Calculated properties

## FeSe$_6$Zr$_3$ (R$\bar{3}$, No. 148)
PET-OMat-S (machine-learned potential) results
G$_H$: 36.69 GPa
Young's modulus E in the Hill approximation: 89.87 GPa
elastic modulus C$_{11}$: 112.7 GPa
elastic modulus C$_{12}$: 25.79 GPa
elastic modulus C$_{13}$: 30.75 GPa
elastic modulus C$_{33}$: 91.04 GPa